First-principles data

Calculations on an In atom (bonded to 6 O; 3.57 Å from the defect) at an O vacancy holding one H (charge +1; as H on metal; the missing O was bonded to 3 In and 1 Zn; nearest metals Zn at 2.0 Å, In at 2.3 Å, In at 2.4 Å, In at 2.8 Å and In at 2.8 Å) in amorphous multicomponent oxide with In, Ga and Zn cations in a mole ratio of 5:1:6 with LAK on r2SCAN geometries (remark: such values missed their lab check, which had only other elements; a learned potential made the glass) yield a C_Q(¹¹⁵In) of 217 MHz.
With PBE0-D3(BJ)/SMD//B3LYP-D4, we obtain for the aqueous Zr(OH)3-OZr(OH)3 + HF2⁻ reaction (Zr–O cleavage, ZrO2 cluster model) (4 further explicit waters, etchant at 1 mol/L, a path on which the metal first binds the new group) (remark: this method missed its lab check; includes the metal's uptake of water; the metal may hold too few waters; forms with a further bridge, which can be much lower, were left out) a relative Gibbs energy of the post-reaction complex (25 °C, separated reactants as zero) of -108.7 kJ/mol.